First-principles data

* Pd7Ge (Fm-3m): GFN1-xTB (tight binding) (remark: without LO-TO splitting) top optical phonon 211 cm⁻¹
* TiCu4Cd (F-43m): PBEsol (remark: without LO-TO splitting) top optical phonon 351 cm⁻¹
* N3NbTiV (P3m1, trigonal): MACE-MPA-0 (machine-learned potential) (remark: without LO-TO splitting) top optical phonon 549 cm⁻¹
* Ag4Al5 (P-1): PBEsol (remark: without LO-TO splitting) top optical phonon 311 cm⁻¹